1. initially bare Mo(110), then modified (added S: 3.6 per nm²), recoil ejection of Mo from the surface, kick along the outward normal to the Mo atom, which has 10 Mo-Mo and 1 Mo-S bonds to the surface and lies 1.68 Å below the highest atom, 0.84 nm² cell at 0 K: RPBE on r²SCAN geometries (remark: the same calculation in r2SCAN missed its lab check on differences between elements' cohesive energies) frozen-geometry removal energy E<sub>rem</sub> of neutral Mo 7.13 eV
2. bare wurtzite ZnO(10-10), reaction Ti(OiPr)4 → Ti(OiPr)3* + OiPr* (dissociative adsorption), 1.34 nm² cell: r²SCAN+rVV10 (remark: not checked against measurements) precursor-state adsorption energy before reaction (negative = bound) -3.75 eV, product energy referenced to the separated reactants -2.89 eV, reaction energy relative to the separated reactants, product at the best site found -3.63 eV
3. 3C-SiC in F-43m, Mn on Si's site, 3C polytype, charge +1, spin 1, about Td symmetry, nucleus: Mn with 4 C at 1.92 Å, part of the defect and with the most spin: HSE06 hybrid DFT (remark: may be spin-contaminated) site spin magnetisation (Voronoi-cell integration) 2.759 electrons, PAW-sphere s spin population of the atom 0.023 electrons, integrated p spin density inside the atomic PAW sphere -0.039 electrons, d-orbital spin population in the atom's PAW sphere 2.709 electrons
4. the gas-phase ligand exchange MoHCp(CO)3 + Al(CH3)3 → Mo(CH3)Cp(CO)3 + AlH(CH3)2: ωB97X-D3(BJ) ΔS of reaction at 1 bar and 298 K -6.9 J/(mol K), ΔZPVE from reactants to products 2.6 kJ/mol
5. formation of P(O)(OH)<sub>2</sub>(OGeF<sub>3</sub>) and Ge(OH)<sub>3</sub>(NH<sub>2</sub>) from H<sub>3</sub>PO<sub>4</sub> and Ge(OH)<sub>3</sub>(NHGeF<sub>3</sub>) in aqueous solution, undissociated molecules at 1 mol/L in pure water, no explicit solvent: r²SCAN-D4/SMD//B3LYP-D4 (remark: checked against only a few measurements) Gibbs free energy change for the reaction at 25 °C 18.0 kJ/mol
6. Pt(CH3)3Cp adsorbed on Pt(111): detailed balance with unit sticking on r²SCAN+rVV10//rev-vdW-DF2 (remark: the same calculation in rev-vdW-DF2 missed its lab check on binding energies) log₁₀ of the desorption rate coefficient in s⁻¹ at 200 °C 0.8, log₁₀ of the desorption rate coefficient in s⁻¹ at 300 °C 3.8, log₁₀ of the desorption rate coefficient in s⁻¹ at 400 °C 5.8
7. AlSb (F-43m) with O on 3.12% of the Sb sites (5.4×10²⁰ cm⁻³), periodic array of neutral dopants, at the undoped r2SCAN+rVV10 lattice, site symmetry 3m, no spin-orbit coupling: r2SCAN meta-GGA (remark: not checked against measurements) magnetic moment per impurity atom 0.99 μ_B, O local moment 0.04 μ_B, moment carried by the atoms neighbouring oxygen 0.16 μ_B
8. acetylacetone (enol) adsorbed on bare diamond(100), with symmetric dimers (2×1), coverage 0.99 per nm², reacted: split into C5H7O2 (on C) and H (on C), 1 O-H bond opened and 1 C-O bond formed: rev-vdW-DF2//r²SCAN+rVV10 (remark: the same calculation in r2SCAN+rVV10 missed its lab check; other products may be lower) reactive adsorption energy E<sub>ads</sub> vs. gas-phase adsorbate (more negative = stronger binding) -5.72 eV
9. amorphous Ga-Zn mixed oxide with a molar Ga-to-Zn ratio of 5:1, Zn atom (neighbours O at 1.90, 1.91 and 1.94 Å; nearest metal Ga at 3.04 Å; 4.52 Å from the defect) at an O vacancy with one H 2.9 Å away (charge 0; as H on metal; the missing O was bonded to 3 Ga; the metals nearest to the vacant site are Ga at 1.7 Å, Ga at 1.8 Å, Ga at 2.2 Å, Ga at 3.4 Å and Ga at 3.4 Å): LAK on r²SCAN geometries (remark: a learned potential made the glass; this form is never the stable one in HSE06) integrated s spin density within the atom's PAW sphere 0.003 electrons, p component of the local spin magnetization in the PAW sphere 0.003 electrons, d-orbital spin population in the atom's PAW sphere 0.003 electrons
10. IGZO in P2/m, tungsten substitutional on gallium (W<sub>Ga</sub>), Ga and Zn ordered in rows, charge +2, spin 1/2, about Cs symmetry, nucleus: O with 1 W at 1.86 Å and 2 Zn at 2.06 Å, 1.86 Å from the atom with the most spin: HSE06 hybrid DFT (remark: sensitive to the k-mesh) isotropic hyperfine parameter a for ¹⁷O -2.85 MHz, ¹⁷O anisotropic HFCC A<sub>aniso</sub> (A∥ = A<sub>iso</sub> + 2A_aniso) -12.4 MHz, eQV_zz/h at the ¹⁷O nucleus 4.69 MHz, η 0.20, site spin magnetisation (Voronoi-cell integration) 0.073 electrons, PAW-sphere s spin population of the atom 0.001 electrons
11. dimer-reconstructed Si<sub>0.5</sub>Ge<sub>0.5</sub>(100) bearing OH on Si and H on Ge in all dimers, in an alternating left-right pattern along the row, surface O atom (bonded to Si; accepting an H bond from N; 0.1 Å above the adsorbate-free surface's top heavy atom) beside reacted Sn(NMe2)4 (turned into C8H26N4Sn (with H2 from the slab, on Ge)), coverage 0.82 per nm²: PBEsol ΔSCF on r²SCAN+rVV10 geometries (remark: its lab check passed, but had no case like this; one random arrangement of the alloy; other products may be lower) E<sub>B</sub>(O 1s) (adsorbate-free surface E<sub>vac</sub> = 0, calibrated to one experimental line) 533.32 eV
12. SiHCl<sub>3</sub>* → SiHCl<sub>2</sub>* + Cl* step on Si-terminated Mo<sub>3</sub>Si(110) at a CO precoverage of 3.0 nm⁻², 1.35 nm² cell: rev-vdW-DF2 (remark: this method missed its lab check on clean surfaces' barriers; DFT didn't follow the whole path; the clean surface's value is doubtful) ΔE<sub>a</sub>,app (covered − clean), with gas-phase reference states 0.02 eV
13. single Pb atom on free-standing monolayer 1H-WSe<sub>2</sub> with one Se of the top layer substituted by O, at the transition state for passing through: r²SCAN+rVV10 sheet deformation energy 7.00 eV
14. amorphous HfSiO4, reaction Hf-O + HBr → Hf-Br + H-O of one molecule with one Hf-O bond, at one 2.01 Å bond picked for a low transition state, with the attacked Hf bonded to 6 O, and the leaving O to 1 Si and 1 Hf at an angle of 103° to the bond: r²SCAN+rVV10 (remark: a learned potential made the glass; other bonds change too; the molecule falls apart with no barrier; the attacked bond doesn't fully break) reaction-energy zero-point correction ΔZPE (free gas and pristine glass as reference) 0.15 eV
15. interstitial H near the interface of nitrided SiO2 on 4H-SiC(11-20), 2.1 Å into the amorphous SiO2 from interface 1, bonded to 1 N at charge +1, bonded to 1 Si at charge -1: HISS (remark: one site in one model; its rebonding leaves an atom further out short of a bond; its depth differs with its charge; the same calculation in HSE06 missed its lab check) effective correlation energy U for defect charge q = 0 -1.67 eV
16. reaction Rh(EtCp)(cod)* + H* → Rh(cod)* + EtCpH* on Rh(100), EtCpH: 1-ethylcyclopentadiene, cod: 1,5-cyclooctadiene: RPBE//rev-vdW-DF2 (remark: an adsorbed state has a lower form, perhaps behind a barrier; the program warned about an electronic state; only an estimate, as no saddle converged) ΔE‡ from the separately adsorbed reactants 1.08 eV
17. ordered Mg<sub>0.25</sub>Zn<sub>0.75</sub>Se in P-43m, chromium substitutional on zinc (Cr<sub>Zn</sub>), an ordered alloy: r2SCAN meta-GGA Bader charge of the Cr atom in charge state +2 1.29 e, Bader charge of the Cr atom in charge state +1 1.26 e, Bader charge of the Cr atom in charge state 0 1.12 e, Bader charge of the Cr atom in charge state -1 0.80 e
18. tetragonal P42/nmc ZrO<sub>2</sub> with Ga and V substituting 3.12% and 3.12% of the cations, respectively, stress-free, one quasi-random Zr30GaVO64 cell: HSE06 hybrid DFT (remark: not checked against measurements) shortest pseudocubic lattice parameter 5.067 angstrom, intermediate-length cell edge in the pseudocubic setting 5.072 angstrom, longest edge of the pseudocubic cell 5.206 angstrom
19. diamond-cubic germanium in Fd-3m, substitutional boron dopant complexed with a germanium vacancy (B<sub>Ge</sub>–v<sub>Ge</sub>), net spin 1 μB at charge -2 and 0 μB at charge -3: HISS (remark: the pair isn't bound at some charges; this method missed its lab check) ε(2-/3-) − E<sub>v</sub> 0.83 eV, E<sub>c</sub> − ε(2-/3-) 0.24 eV
20. S at the coincidence interface of Ru(0001) with Si-terminated 3C-SiC(111), one solute atom per 0.76 nm², matched at 4:3 surface cells, rotated by 30°, SiC strained by 1.4% and 1.4%: r2SCAN meta-GGA (remark: this method missed its lab check; an idealized interface, with no sites tried inside the SiC; includes a transfer of charge that parted faces wouldn't have) solute-induced change in the work of separation per solute atom in the Rice-Wang model, solute on the SiC side after fracture (negative = embrittling) -2.98 eV, W<sub>sep</sub>(segregated) − W<sub>sep</sub>(clean) per unit area, solute on the SiC fracture surface -0.63 J/m²
21. hydroxylated (-111)-oriented monoclinic HfO<sub>2</sub> surface with 2.3 × 10¹⁴ terminal and 2.3 × 10¹⁴ bridging OH per cm², band of the bend of OH bonded to Hf (one mode per cell) at the reacting site before the step OH* + MeSO3H → O3SMe* + H2O, 1.3 nm² cell: r²SCAN+rVV10 (remark: not checked against measurements) IR intensity per cell from the dynamic dipole normal to the surface 26 km/mol
22. bromellite (beryllia), boron substitutional on beryllium complexed with an oxygen vacancy defect (B<sub>Be</sub>–v<sub>O</sub>), charge +1, C3v symmetry: HSE06 at r²SCAN's lattice average distance between the defect B atom and 3 neighboring O atoms 1.522 angstrom
23. Ta<sub>4</sub>N<sub>5</sub> in I4/m, iron hopping between interstitial positions: r2SCAN meta-GGA (remark: not checked against measurements; a lower path may be missing) barrier to long-range 3D migration 4.74 eV, formation energy of the highest transition state for Fe migration, referenced to bulk Fe 6.63 eV
24. Ta-site Si in amorphous Ta<sub>40</sub>W<sub>35</sub>Si<sub>25</sub>, mean over sites: r2SCAN meta-GGA (remark: a learned potential made the glass) q<sub>Bader</sub>(Si) -0.46 e, V<sub>B</sub>(Si) 15.4 Å^3, atomic magnetic moment of Si 0 μ_B, d<sub>min</sub>(Si–X), X = any neighbouring atom 2.49 angstrom
25. a-SiO<sub>2</sub> with 4.1 F atoms/nm², etch step (*O)3SiF + HF(g) + H2O(g) → (*O)2SiF2 + *OH + H2O(g) (HF breaking the Si-O back bond, with H2O as the proton's relay), at the Si that starts bonded to F at 1.56, O at 1.61, O at 1.62 and O at 1.64 Å, whose 1.64 Å bond breaks, 1.45 nm² cell: RPBE//r²SCAN+rVV10 (remark: r2SCAN+rVV10 missed its lab check on barriers; one patch of a glass that a learned potential made; one site of one small amorphous model; the surface is metastable, as it has a lower form) E<sub>a</sub> (from the adsorbed state) 0.81 eV, transition-state energy minus the sum of the isolated reactant energies 0.72 eV, E(TS) − E(adsorbed products) 2.19 eV
26. amorphous In-Ga mixed oxide with a molar In-to-Ga ratio of 1:5, Ga atom (bonded to 5 O; 2.49 Å from the defect) at an O vacancy with two H 4.2 and 7.2 Å away (charge +2; as one H on metal and a hydroxyl; the missing O was bonded to 3 Ga; the metals nearest to the vacant site are Ga at 1.9 Å, Ga at 2.2 Å, Ga at 2.3 Å, Ga at 3.0 Å and Ga at 3.0 Å): r2SCAN meta-GGA (remark: not checked against measurements; a learned potential made the glass; without the cell's charged background, about 0.2 eV higher per unit of positive charge; with the core hole its sign may differ) initial-state Ga 1s core-level shift (CLS) from the mean Ga binding energy in the defect-free film 0.14 eV, Ga 1s binding energy shift without final-state effects, relative to the same atom in the absence of the defect 0.51 eV
27. bare alpha-Al<sub>2</sub>O<sub>3</sub>(0001), top Al atom (originally bonded to 3 O) carrying 3 Cl and 1 CH3CN (the surface has 3 H on its O atoms), 1.37 nm² cell: r²SCAN+rVV10 (remark: a state may be metastable) net Bader charge on the Al atom 2.53 e, Σq_Bader over the ligands -2.51 e, outward displacement of the Al atom 2.07 angstrom, smallest bond length linking the aluminum atom to the surface 1.79 angstrom, number of unbroken bonds between the Al atom and the surface 1
28. amorphous In-Zn mixed oxide with a molar In-to-Zn ratio of 2:1, In atom (bonded to 6 O; 3.40 Å from the defect) at interstitial H (charge -1; as H on metal; nearest metals In at 1.8 Å, In at 1.9 Å, In at 3.0 Å, In at 3.4 Å and Zn at 3.7 Å): LAK on r²SCAN geometries (remark: such values missed their lab check, which had only other elements; a learned potential made the glass; usually not the lowest form at this charge; includes a lasting rearrangement of the glass) ¹¹⁵In C_Q -168 MHz
29. 6-atom Sb cluster on TiN(111) capped by 1 ML O occupying the N sites of the following layer, lowest heaped or upright form: r²SCAN+rVV10 (remark: an idealized termination) shortest Sb-Sb distance in the cluster 2.80 angstrom, shortest adsorbate–O(surface) distance 2.12 angstrom, Bader charge transfer from the cluster to the support (positive when the cluster loses electrons) 1.50 e, Σm_Hirshfeld over the cluster atoms (spin only) 0.0 μ_B, energy to detach the cluster from the support with its shape held frozen (positive if bound) 2.37 eV
30. unsupported (0001) film of hexagonal (P-3m1) La<sub>2</sub>O<sub>3</sub>, 4 cation layers thick, indexed on a 3.9 × 3.9 × 6.1 Å cell, 2×2 cell, with 1 H2O taken up on each face per 53 Å² cell: r²SCAN+rVV10 (remark: not checked against measurements; it may have no barrier to the lower form; only metastable) vertical distance from cation layer 1 to cation layer 2, counted from the surface and averaged over the upper and lower faces 2.987 angstrom, vertical distance from cation layer 2 to cation layer 3, counted from the surface and averaged over the upper and lower faces 3.158 angstrom
31. O vacancy with added H near the interface of SiO<sub>2</sub> on the polar faces of GaN, 5.8 Å into the amorphous SiO2 from interface 1, the Ga face, (0001), of GaN against SiO2: r2SCAN meta-GGA (remark: one site in one model; the passivant doesn't stay bonded at the defect; the defect moves or rebonds away from this site; not checked against measurements) binding energy of H relative to an interstitial H 3.9 Å into the amorphous SiO<sub>2</sub>, E<sub>F</sub> at the valence-band maximum of GaN (positive = bound) -0.24 eV, H dissociation energy to an interstitial site 3.9 Å into a-SiO<sub>2</sub>, midgap E<sub>F</sub> of GaN (positive if bound) -0.24 eV
32. w-aluminum nitride, germanium substitutional on aluminum complexed with a nitrogen vacancy defect (Ge<sub>Al</sub>–v<sub>N</sub>), net spin 0 μB at charge 0 and 1 μB at charge -1, in a metastable form at charge 0: DD-r²SCAN (remark: one charge is never the lowest (negative U); such barriers missed their lab check, and real ones can be far lower) Marcus barrier for electron capture in charge state 0 0.11 eV